crystal; space group; theory; remark; magnetic moment per atom [μB per atom]
CrCuAs; P-62m, hexagonal; PBE; not the ground state; 1.30